Task: estimate the r2SCAN result for InAu5Pd6 (space group #71).
Answer: states at the Fermi level 0.28 per eV per atom

Task: estimate the r2SCAN result for PtNi3V (space group #8).
Answer: states at the Fermi level 1.07 per eV per atom

Q: What does r2SCAN give for AuPt2RhBa8 (space group #10)?
A: The states at the Fermi level is 0.35 per eV per atom.

Q: What does r2SCAN give for Pd3Mg2Sc (space group #65)?
A: The states at the Fermi level is 0.43 per eV per atom.

Q: What does r2SCAN give for Ru5Zr4Y (space group #123)?
A: The states at the Fermi level is 0.26 per eV per atom.

Q: What does r2SCAN give for PdNi5Sc6 (space group #65)?
A: The states at the Fermi level is 0.64 per eV per atom.

Task: estimate the r2SCAN result for Ir3Zr (space group #194).
Answer: states at the Fermi level 0.63 per eV per atom

Task: estimate the r2SCAN result for Pt2Ni2Co3 (space group #12).
Answer: states at the Fermi level 0.84 per eV per atom

Task: estimate the r2SCAN result for CaCu5In7 (space group Imm2).
Answer: states at the Fermi level 0.29 per eV per atom

Q: What does r2SCAN give for Ga12Mg17 (space group #217)?
A: The states at the Fermi level is 0.32 per eV per atom.

Task: estimate the r2SCAN result for LaPt2Zn (space group Pmmn).
Answer: states at the Fermi level 0.35 per eV per atom

Q: What does r²SCAN+rVV10 give for Sn4PdP2 (space group #10)?
A: The states at the Fermi level is 0.25 per eV per atom.